Computed values

tantalum oxide Ta6O13 (space group No. 12), (001) biaxial strain, ε = +1.6% by SevenNet-0 (machine-learned potential) → atomic volume 14 Å^3/atom
Ba2TiSnO6 (space group P4mm), +3% uniaxial strain along [110] by PBEsol → atomic volume 14 Å^3/atom